{"formula": "SrLaAsSe", "sg": "C2", "xc": "TPSSh", "remark": "doubtful: it includes the strain energy of another functional's geometry", "total-energy difference E − E(ordered R3m) [meV atom⁻¹]": 10.79}